Calculated properties

Calculations on a single Ni adatom on bare TiN(111), ending in Ti with rev-vdW-DF2 (remark: the program warned about an electronic state) yield a minimum adatom–Ti distance in the ground-state adsorption geometry of 2.43 angstrom, a height above the topmost atom of the clean surface at the most stable adsorption site of 1.76 angstrom, a net atomic charge from Bader analysis at the most stable site of -0.84 e and a size of the adatom's Hirshfeld spin moment at its lowest-energy binding site of 0.19 μ_B.